First-principles data

Li3PS4 (space group I-42m), (100) surface, 5.5 Å film
functional: PBEsol0
electron affinity: 2.34 eV